Q: What does r2SCAN give for fluorite-type Ga$_2$Pt(100) [Fm-3m, cubic] (half a plane of Ga termination above Pt)?
A: The tensile surface stress averaged over directions is 0.3 N/m.

Task: estimate the r2SCAN result for a (001)-oriented surface of PrCuSn2 intermetallic [#63] (terminated by PrCuSn2 over PrCuSn2).
Answer: tensile surface stress averaged over directions 1.7 N/m

Task: estimate the r2SCAN result for trigonal Ti$_6$O(0001) [P-31c, trigonal] (half a plane of O termination above 3 Ti).
Answer: tensile surface stress averaged over directions 0.7 N/m

Q: What does r2SCAN give for tetragonal tricopper silicide(001) [I4/mmm, tetragonal] (half a plane of CuSi termination above 2 Cu)?
A: The tensile surface stress averaged over directions is 1.0 N/m.

Q: What does r2SCAN give for monoclinic CoFe$_7$(001) [C2/m, monoclinic] (half a plane of Fe termination above Fe, Fe, Fe and Co)?
A: The tensile surface stress averaged over directions is 2.8 N/m.

Task: estimate the r2SCAN result for the (100) surface of Sc3Se [Cmcm] (ending in Sc3Se over Sc3Se).
Answer: tensile surface stress averaged over directions 1.6 N/m

Q: What does r2SCAN+rVV10 give for monoclinic Ge$_4$Te$_3$Se(010) [P2/c, monoclinic] (2 Te termination above 2 Ge)?
A: The tensile surface stress averaged over directions is 0.4 N/m.

Q: What does r2SCAN give for tetragonal magnesium cobalt hydride(100) [P4/nmm, tetragonal] (2 H termination above Mg$_2$CoH)?
A: The tensile surface stress averaged over directions is 0.1 N/m.

Task: estimate the r2SCAN+rVV10 result for monoclinic Sn$_5$Se$_6$(10-1) [C2/m, monoclinic] (Sn$_5$Se$_6$ termination above Sn$_5$Se$_6$).
Answer: tensile surface stress averaged over directions 0.1 N/m

Task: estimate the r2SCAN+U result for cubic MnBa$_2$TeO$_6$(110) [Fm-3m, cubic] (2 O termination above Ba$_2$MnTeO$_2$).
Answer: tensile surface stress averaged over directions 0.7 N/m

Q: What does r2SCAN give for tetragonal PtPdIrRu(100) [P4mm, tetragonal] (half a plane of RuPd termination above IrPt)?
A: The tensile surface stress averaged over directions is 2.6 N/m.

Q: What does r2SCAN give for orthorhombic Ni$_2$Sc$_3$Si$_3$(010) [Cmcm, orthorhombic] (2 Sc termination above 2 Si)?
A: The tensile surface stress averaged over directions is 0.9 N/m.

Task: estimate the r2SCAN result for the (110) surface of PtCu3 [Pm-3m] (ending in half a plane of PtCu over 2 Cu).
Answer: tensile surface stress averaged over directions 1.7 N/m

Q: What does r2SCAN give for FeSi-type manganese monosilicide(100) (MnSi termination above MnSi)?
A: The tensile surface stress averaged over directions is 1.7 N/m.

Task: estimate the r2SCAN result for tetragonal InRuSc$_2$C(110) [P4/mmm, tetragonal] (half a plane of Sc termination above RuInC).
Answer: tensile surface stress averaged over directions 2.6 N/m

Q: What does r2SCAN give for the (110) surface of Y3Cu2 [Cmmm] (ending in Y over Cu)?
A: The tensile surface stress averaged over directions is 0.4 N/m.

Task: estimate the r2SCAN result for orthorhombic NiLaSi$_2$(001) [Cmcm, orthorhombic] (NiLaSi2 termination above NiLaSi2).
Answer: tensile surface stress averaged over directions 2.2 N/m

Task: estimate the r2SCAN result for the (10-10) surface of C40 TaSi2 [P6222] (ending in half a plane of Ta over 2 Si).
Answer: tensile surface stress averaged over directions 1.0 N/m

Q: What does r2SCAN+rVV10 give for monoclinic hafnium tritelluride(10-1) [P2$_1$/m, monoclinic] (Te termination above 2 Te)?
A: The tensile surface stress averaged over directions is -0.2 N/m.

Task: estimate the r2SCAN result for trigonal In$_2$Au$_2$CaBa(0001) [P-3m1, trigonal] (half a plane of Ba termination above AuIn).
Answer: tensile surface stress averaged over directions 0.0 N/m

Task: estimate the r2SCAN result for tetragonal Al$_2$Co$_3$Si(001) [P4/mmm, tetragonal] (half a plane of Si termination above Co).
Answer: tensile surface stress averaged over directions 2.0 N/m

Task: estimate the r2SCAN result for monoclinic PdMg$_{11}$Y(010) [C2/m, monoclinic] (half a plane of Mg termination above 2 Mg and 2 Mg).
Answer: tensile surface stress averaged over directions 0.2 N/m

Task: estimate the r2SCAN result for the (100) surface of LiRhGa2 [Fm-3m] (ending in half a plane of Ga over LiRh).
Answer: tensile surface stress averaged over directions 0.8 N/m

Task: estimate the r2SCAN result for tetragonal InNi$_4$Sr$_2$Sb$_3$(112) [P-4m2, tetragonal] (NiSb termination above Sr$_2$Ni$_2$InSb).
Answer: tensile surface stress averaged over directions -0.1 N/m

Task: estimate the r2SCAN+rVV10 result for orthorhombic SnHgAg$_2$Se$_2$S$_2$(010) [Fmm2, orthorhombic] (half a plane of Ag$_2$Se$_2$ termination above HgSnS$_2$).
Answer: tensile surface stress averaged over directions 0.2 N/m

Task: estimate the r2SCAN result for the (40-3) surface of V8Cr2Ir [C2/m] (ending in V8Cr2Ir over V8Cr2Ir).
Answer: tensile surface stress averaged over directions 2.9 N/m

Task: estimate the r2SCAN result for trigonal Bi$_2$AuNi(10-10) [P-3m1, trigonal] (Bi termination above NiAu).
Answer: tensile surface stress averaged over directions 1.5 N/m

Task: estimate the r2SCAN+rVV10 result for the (001) surface of C12H12BN8Tl [P-1] (ending in H (out of NH) over half a plane of C2H2, C, H, N (out of NH) and Tl).
Answer: tensile surface stress averaged over directions -0.1 N/m

Task: estimate the r2SCAN result for orthorhombic thallium pentaphosphide(010) [Pmc2$_1$, orthorhombic] (Tl termination above P).
Answer: tensile surface stress averaged over directions 0.1 N/m

Q: What does r2SCAN give for tetragonal Cu$_2$SrAs$_2$(103) [I4/mmm, tetragonal] (Cu termination above As)?
A: The tensile surface stress averaged over directions is 1.3 N/m.

Task: estimate the r2SCAN result for the (331) surface of PuO2 [Fm-3m] (ending in O over Pu).
Answer: tensile surface stress averaged over directions 2.0 N/m

Q: What does r2SCAN give for the (010) surface of BaCuF4 [Cmc21] (ending in F over F and Ba)?
A: The tensile surface stress averaged over directions is 0.6 N/m.